Computed values

Crystal & Symmetry & Functional & ω$_p$ [eV] & rms electron group velocity at E$_F$ [×10⁵ m/s] & Resistivity–mean free path product (ρλ) [×10⁻¹⁶ Ω m²] & Smallest intraband plasma frequency [eV] & Largest principal plasma frequency [eV] & ρ × λ (best axis) [×10⁻¹⁶ Ω m²] \\
\hline
TiNi$_6$Pd & P4/mmm & r²SCAN & 4.08 & 2.57 & 9.60 & 3.95 & 4.14 & 9.58 \\
Eu$_2$AgSi$_3$ & Fddd & r²SCAN & 1.22 & 1.67 & 62.3 & 0.92 & 1.40 & 49.5 \\
LaMn$_2$Al$_9$ & P6/mmm & r²SCAN & 2.55 & 3.70 & 29.4 & 2.10 & 3.27 & 16.8 \\
LaAgAl & Imm2 & r²SCAN & 2.62 & 3.51 & 27.5 & 2.41 & 2.89 & 24.5 \\
La$_6$Co$_2$Al & Immm & r²SCAN & 1.93 & 2.10 & 31.1 & 1.76 & 2.08 & 27.0 \\
Sc$_2$HfGa$_6$ & P6/mmm & r²SCAN & 4.73 & 7.23 & 16.3 & 3.78 & 6.21 & 9.93 \\
Ba2Au7Zn & P-4m2 & r²SCAN & 4.07 & 6.91 & 22.0 & 3.15 & 4.46 & 18.9 \\
EuRu2P2 & I4/mmm & r²SCAN & 3.64 & 4.59 & 18.3 & 3.56 & 3.81 & 16.8 \\